{"formula": "hexagonal Zr6FeTe2", "sg": "P-62m", "case": "(21-30) surface, outermost layer Zr, subsurface Zr, Zr, Te and Fe", "xc": "r²SCAN", "work function [eV]": 3.5}
{"formula": "cubic NaYRuH6", "sg": "F-43m", "case": "Mg incorporated on the Y sublattice", "xc": "r2SCAN with HSE06 band edges", "remark": "further charges may be stable", "(+2/+3) triple donor level above the valence band [eV]": 0.29, "(+2/+3) triple donor level below the conduction band [eV]": 3.66, "(+1/+2) double donor level above the valence band [eV]": 0.71, "(+1/+2) double donor level below the conduction band [eV]": 3.23, "(-1/+1) transition level above the valence band [eV]": 1.38, "(-1/+1) transition level below the conduction band [eV]": 2.56}
{"formula": "ZrFe4Si2", "sg": "Pnnm", "case": "(100) surface, ending in half a plane of Zr over Fe", "xc": "r²SCAN", "work function [eV]": 3.6}
{"formula": "HgCd2S3", "sg": "Cc", "case": "Er on Hg's site, in the growth that favours it most", "xc": "r2SCAN+rVV10 with HSE06 band edges", "defect formation energy ΔHD,q (q = +1, EF = EV) [eV]": -0.14, "defect formation energy ΔHD,q (q = 0, EF = EV) [eV]": 1.37}
{"formula": "cubic YSc3O6", "sg": "Ia-3", "case": "Sc self-interstitial", "xc": "DD-RSH-CAM", "(-1/0) acceptor level above the valence band [eV]": 6.75, "(-1/0) acceptor level below the conduction band [eV]": 0.31}
{"formula": "orthorhombic YMgScSe4", "sg": "Imma", "case": "(011) surface, outermost layer a half-occupied layer of Y, subsurface Mg, from the bulk band edges", "xc": "HSE06", "ionisation energy [eV]": 5.4}
{"formula": "KAg2SbS4", "sg": "I-42m", "case": "neutral K vacancy, K-rich", "xc": "r2SCAN+rVV10", "formation energy before geometry optimization [eV]": 3.53}
{"formula": "orthorhombic La2Zn2O5", "sg": "Pnma", "case": "(010) surface, outermost layer a half-occupied layer of O, subsurface La, from the bulk band edges", "xc": "HSE06", "EA [eV]": 1.8}
{"formula": "Li2SnS3", "sg": "C2/c", "case": "(13-3) surface, ending in Li2SnS3 over Li2SnS3", "xc": "r²SCAN", "surface relaxation Δz of the outer Sn atoms (relative to the slab center, outward positive) [angstrom]": -0.19}
{"formula": "orthorhombic Mg5In2", "sg": "Ibam", "case": "interstitial Mg (Mg_i) diffusion, path: the easiest that leads in all three directions", "xc": "r2SCAN on a learned potential's paths", "Em (3D) [eV]": 0.72}
{"formula": "tetragonal AuCl", "sg": "I4_1/amd", "case": "Se incorporated on the Cl sublattice", "xc": "r2SCAN+rVV10 with HSE06 band edges", "spectral width of the emission at T = 300 K (h⁺ capture, initial q = -1) [eV]": 0.20}
{"formula": "baddeleyite (ZrO2)", "case": "defect pair of Y incorporated on the Zr sublattice and a missing O atom", "xc": "r²SCAN", "Eb for Y_Zr′ + v_O•• -> (Y_Zr–v_O)• (positive if bound) [eV]": 0.64, "Eb for Y_Zr′ + v_O• -> (Y_Zr–v_O)× (positive if bound) [eV]": 0.43, "Eb for Y_Zr′ + v_O× -> (Y_Zr–v_O)′ (positive if bound) [eV]": 0.01}